{"compound": "monoclinic hafnium dioxide", "space_group": "P2₁/c", "system": "Mg incorporated on the Hf sublattice complexed with N incorporated on the O sublattice, charge 0, spin 1/2, on the O site with 3 Hf at a mean 2.08 Å, about C1 symmetry, nucleus: Hf with 6 O at 2.09 to 2.19 Å and 1 N at 2.21 Å, 2.21 Å from the atom with the most spin", "method": "HSE06 hybrid DFT", "remark": "the isotropic part lacks core polarization", "principal component of A(¹⁷⁷Hf) with the smallest absolute value [MHz]": -23.1, "¹⁷⁷Hf principal hyperfine coupling constant (middle by magnitude) [MHz]": -23.9, "¹⁷⁷Hf principal hyperfine coupling constant (largest in magnitude) [MHz]": -26.2}